{"formula": "Pd2BaSi2", "sg": "Cmcm, orthorhombic", "xc": "r²SCAN", "nearest neighbours (Pd–Si) [Å]": 2.40, "nearest neighbours (Ba–Si) [Å]": 3.40}